Q: What does rev-vdW-DF2 give for Rh(CH₂CHCH₂)(CH₂CHCH) adsorbed on the Rh(111) surface?
A: The shortest bond from adsorbate Rh to surface Rh is 2.49 Å, the shortest bond from adsorbate C to surface Rh is 2.08 Å, the longest Rh-C bond length within the adsorbate is 2.19 Å and the longest C-C bond length within the adsorbate is 1.46 Å.

Task: estimate the ωB97M-V//r2SCAN+rVV10 result for the ligand transfer F* + HCl → Cl* + HF, which hands Cl to a top Si atom (originally bonded to 3 O and 1 F) on α-cristobalite SiO₂(101) with an F coverage of 4.9 nm⁻² (1.63 nm² supercell) (remark: r2SCAN+rVV10 missed its lab check on barriers).
Answer: activation barrier (from the adsorbed state) 1.90 eV, transition-state energy (relative to the separated reactants) 1.70 eV, reverse barrier (from the adsorbed products) 1.40 eV and overall barrier (largest rise from any state to a later one, desorption included) 1.90 eV